Calculated properties

H_i close to the Si(110)–SiO2 boundary (Δz = 1.5 Å into Si from interface 1, 2 Si bonded in the +1 state, 1 Si in the -1 state) was studied in r²SCAN (remark: one site in one model; a metastable level in HSE06; its depth differs with its charge; the same calculation in HSE06 missed its lab check), where its transition level above valence band of Si (0/-1) equals 0.58 eV.